Mo(N(CH3)2)4* dissociation to Mo(CH3NCH2)(N(CH3)2)3* + H* on the Mo(110) slab with a pre-existing Al adlayer of 14.3 atoms per nm², slab area 1.75 × 10⁻¹⁴ cm² per cell by r²SCAN+rVV10//rev-vdW-DF2 (remark: the same calculation in rev-vdW-DF2 missed its lab check on clean surfaces' barriers; the barrier may be too high, as the path starts above the reactants' lowest state; it binds differently on the clean surface) → energy of the transition state less that on the clean surface, both relative to the gas 3.81 eV